Computed values

1. Pr<sub>3</sub>AsS<sub>5</sub>Cl<sub>2</sub> in Cc: r2SCAN single-axis rms displacement u<sub>rms</sub> (Pr, 0 K) 0.037 angstrom, single-axis rms displacement u<sub>rms</sub> (As, 0 K) 0.043 angstrom, single-axis rms displacement u<sub>rms</sub> (S, 0 K) 0.052 angstrom, single-axis rms displacement u<sub>rms</sub> (Cl, 0 K) 0.063 angstrom
2. AuSn<sub>2</sub>Se in R-3m: r2SCAN+rVV10 electric field gradient V<sub>zz</sub> at Au -16.3 ×10²¹ V/m², Au-site field-gradient asymmetry parameter 0.00, absolute value of eQV_zz/h at the gold nucleus 216 MHz, highest Au NQR frequency 108 MHz